compound, space group, theory, crystallographic density Dx [g/cm3], energy relative to the most stable decomposition products [meV per atom], cohesive energy Ec [eV per atom]
Cs2HgTe, "Fm-3m, No. 225", r2SCAN+rVV10, 5.68, 12, 2.14
AlNbO3, P-6m2, r2SCAN, 5.50, 0, 6.66